DFT results

A vanadium substitutional on Si adjacent to F at an interstitial site in 4H-SiC (P63mc) (4H phase, S = 1/2 center at the Si h site, net charge -1 e, local symmetry close to Cs) was studied in PBEsol on HSE06 geometries (remark: a mean over unlike nuclei or directions), where its total carbon spin population equals -0.02 electrons, its total fluorine spin population equals 0.01 electrons, its total silicon spin population equals 0.10 electrons and its total vanadium spin population equals 0.90 electrons.
A Zn atom (neighbours O at 1.85, 1.85 and 1.91 Å; nearest metal Zn at 2.96 Å; 2.18 Å from the defect) at an O vacancy (charge +2; the missing O was bonded to 1 Ga and 2 Zn; nearest metals Zn at 1.8 Å, Ga at 1.9 Å, Zn at 2.2 Å, Ga at 3.1 Å and Zn at 3.4 Å) in amorphous Ga-Zn oxide (Ga:Zn = 1:2) was studied in r2SCAN ΔSCF (remark: not checked against measurements; a learned potential made the glass; includes a lasting rearrangement of the glass; without the cell's charged background, about 0.2 eV higher per unit of positive charge), where its Zn 2p chemical shift in binding energy, referenced to the average of all Zn sites in the defect-free film equals 0.95 eV.
Within DD-PBE0 on HSE06 geometries, the Ti_Hf-V_O associate in tetragonal HfSiO4 (I41/amd) (charge +1, spin 1/2, about Cs symmetry, nucleus: O with 1 Si at 1.62 Å, 1 Ti at 2.02 Å and 1 Hf at 2.20 Å, 2.02 Å from the atom with the most spin) is found to have a ¹⁷O Fermi contact term of 5.93 MHz, a uniaxial hyperfine constant b of the oxygen-17 nucleus (A∥ = a + 2b) of -1.55 MHz and an integrated spin magnetization in the atom's Voronoi volume of 0.015 electrons.
Within BEEF-vdW + harmonic transition-state theory on rescaled rev-vdW-DF2 geometries and vibrations, inward diffusion of H at the Mo(100) surface (the most weakly bound atom of an adsorbed layer of 15.1 H atoms/nm² (12 per cell), with the others left on the surface, from its most stable site on the surface to that up to 2.15 Å deep, no tunneling) (remark: not checked against measurements) is found to have a lg(k/s⁻¹) at 200 °C of 0.6, a lg(k/s⁻¹) at 300 °C of 2.8 and a lg(k/s⁻¹) at 400 °C of 4.3.
SiHF3 + AlH3 → SiH2F2 + AlH2F (gas-phase ligand exchange) was studied in transition-state theory with Eckart tunneling on ωB97M-V//ωB97X-D3(BJ) (remark: not checked against measurements; overstated, as the saddle lies below the reactants), where its log₁₀ of the rate coefficient in cm³ molecule⁻¹ s⁻¹ at 100 °C in the high-pressure limit equals -13.6, its log₁₀ of the rate coefficient in cm³ molecule⁻¹ s⁻¹ at 200 °C in the high-pressure limit equals -13.5, its log₁₀ of the rate coefficient in cm³ molecule⁻¹ s⁻¹ at 300 °C in the high-pressure limit equals -13.4 and its log₁₀ of the rate coefficient in cm³ molecule⁻¹ s⁻¹ at 400 °C in the high-pressure limit equals -13.3.
Within PBEsol + non-self-consistent spin-orbit coupling, a free-standing 1.13 nm thick (111) film of cubic Pt (Fm-3m) (5-atomic-layer slab, ordered F adsorption on the top side at a coverage of 7.5 × 10¹⁴ atoms/cm², conduction along [10-1] at 300 K) (remark: not checked against measurements) is found to have a ballistic-limit G/W of 18.3 G₀/nm, a ballistic conductance per unit cross-sectional area of 1.25 ×10¹⁵ S/m², a ballistic conductance per unit area normalised by its bulk value of 0.711, a σ/σ_bulk (same constant τ) of 0.488 and a ballistic conductance normalised by that of the bare film for the same transport direction of 0.800.
The band of the umbrella of CH3 bonded to Al (the lower in wavenumber of 2 such; one mode per cell) at the reacting site before the step AlMe2* → AlMe* + Me* (earlier: AlMe3 monomer dissociates at its bond to Me) on clean amorphous InGaZnO4 surface (lateral cell size 1.2 nm²) was studied in PBEsol (remark: not checked against measurements; one small patch, and a learned potential made the glass), where its infrared intensity per cell for polarization perpendicular to the surface equals 0.6 km/mol.
The V_P-H_i associate in GaP (Cs-symmetric defect, net charge -1) was studied in r²SCAN, where its H-Ga bond distance at the defect in the 64-site cell with one k-point equals 1.599 Å and its net integrated spin magnetization equals 1 μ_B.